Computed values

compound  theory  d_min(Ti_ads-Ti_surf) [Å]  minimum adsorbate–surface Ti–Si distance [Å]  minimum adsorbate–surface C–Ti distance [Å]  minimum adsorbate–surface H–Ti distance [Å]  minimum adsorbate–surface O–Ti distance [Å]  C–C bond length in the adsorbate [Å]
Ti(CH₃C(CH₃)O)(ads) on Ti₅Si₃(0001) (Si/Ti-terminated)  rev-vdW-DF2  2.56  2.56  2.31  2.09  2.02  1.53